clean (001) surface of silicon with 2×1 periodicity, reaction Ge2H6(g) → Ge2H5* + H* (dissociative adsorption) at the two atoms of one dimer (bare Si and bare Si), 2.36 nm² slab cell / HSE06-D3(BJ)//r2SCAN+rVV10 (remark: r2SCAN+rVV10 missed its lab check on barriers) / forward reaction barrier from the adsorbed state 0.36 eV / energy of the transition state above the separated reactants -0.56 eV / barrier for the reverse reaction 2.37 eV / overall reaction barrier, maximum energy rise from any state to a subsequent state 0.36 eV
amorphous SiO<sub>2</sub> surface bearing 4.1 OH groups per nm², reaction O-H* + SiH3(NSi2H6) → O-SiH2(NSi2H6)* + H2, lateral cell area: 1.45 nm² / HSE06-D3(BJ)//r2SCAN+rVV10 (remark: r2SCAN+rVV10 missed its lab check on barriers; one patch of a glass that a learned potential made; the slab has a lower form) / transition-state energy relative to the adsorbed state 1.61 eV / saddle-point energy relative to the isolated reactants 0.69 eV